Computed values

HgZnSSe in P3m1 was studied in DFT-PBEsol, where its unit-cell edge length a equals 4.024 angstrom, its c lattice constant equals 6.785 angstrom, its density ρ equals 6.580 g/cm3, its average nearest-neighbor distance equals 2.441 angstrom, its distance from sulfur to the closest atom in its first coordination shell equals 2.411 angstrom and its longest S bond length in the first coordination shell equals 2.504 angstrom.
TiReS4 in #187 (at 2 GPa) was studied in rev-vdW-DF2, where its average DOS within approximately ±0.2 eV of the Fermi level equals 0.727 states/eV per atom, its spin polarisation near the Fermi level equals 17.95 % and its highest spin magnetic moment among all atomic sites equals 0.180 μ_B.
Within DFT (LDA), PtO8ICl in #146 is found to have a volume per atom of 13.6 Å3/atom.
LaYAl2O6 in #123 was studied in HSE06@PBE, where its calculated lowest direct band-gap energy E_dir equals 5.343 eV.
AgZn2GaO4 in #10 (at 2 GPa) was studied in PBE+D3, where its CBM effective mass equals 0.35 m₀.
Zn3S2Se in #8 was studied in DFT-HSE06, where its calculated VBM–CBM gap equals 2.90 eV.
3C-silicon carbide in #216 ([001] axis strained uniaxially by +1.2%) was studied in DFT-PBEsol, where its low-frequency dielectric constant equals 10.4. In the lab, unstrained SiC (3C, F-43m) shows a static permittivity of 10.
Within DFT-HSE06, TiO2 (titanium dioxide) in #152 is found to have a calculated VBM–CBM gap of 4.89 eV. Experimentally, TiO2 (phase not stated) has a band gap of 3.0 eV (298 K).
Within DFT (LDA), InB3Sb4 in #160 is found to have a calculated VBM–CBM gap of 0.00 eV.
Within DFT-r2SCAN, a two-dimensional crystal of GeBrI is found to have a calculated VBM–CBM gap of 2.61 eV.
Within PET-MAD-S 1.6 (machine-learned potential), SrCdSn2 in #38 is found to have a volume per atom of 30.8 Å3/atom.
SrPbHf2Se6 in #38 was studied in PW91 (remark: doubtful: it includes the strain energy of another functional's geometry), where its E_f equals -1.22 eV atom⁻¹.